When YTeF in #129 is calculated with HSE06 hybrid DFT (remark: doubtful: it includes the strain energy of another functional's geometry), the formation energy is -2.76 eV/atom.

We ran PET-OMat-S+D3(BJ) (machine-learned potential) on SrMoS4 in #141 (+4.5% biaxial strain parallel to (001)) and found that its volume is 30.1 Å³/atom.

We ran SCAN on Mg4CdSnS6 in #10 and found that its volume is 19.1 Å³/atom.

When KTlAu2I4 in #23 ((010) plane strained biaxially by -3.6%, remaining dimensions unchanged) is calculated with MN12-SX, the theoretical smallest direct gap is 3.359 eV.